MAX-phase Ti2GaC | HSE06 hybrid DFT | calculated electronic band gap 0.00 eV